Calculated properties

Calculations on N_O-V_Mg in MgO (No. 225) (charge 0, spin 1/2, about Cs symmetry, nucleus: Mg with 5 O at 2.01 to 2.09 Å, 2.82 Å from the atom with the most spin) with r²SCAN on HSE06 geometries (remark: this charge is never the stable one) yield a magnesium-25 quadrupole coupling constant eQV_zz/h of 9.52 MHz and a net unpaired spin inside the atomic Voronoi polyhedron of 0.007 electrons.